First-principles data

Crystal; Space group; System; Theory; Remark; EA [eV]
In6Te5S; -; ultrathin sheet; GGA-PBE; doubtful; 4.07
ilmenite-type MgGeO3; R-3; (0001) surface, 18.3 Å film; PBE+rVV10L; -; 2.05